DFT results

With r²SCAN, we obtain for rhombohedral Al₉Sr₅ in R3̄m, No. 166 a maximum phonon frequency of 329 1/cm, a mean phonon frequency of 170 1/cm, a Debye characteristic temperature from the first moment of the phonon spectrum of 327 K, a largest gap in the phonon spectrum of 37 1/cm, a zero-point vibrational energy of 31.7 meV per atom and a constant-volume specific heat (Cv, 298 K) of 0.481 kJ/(kg K).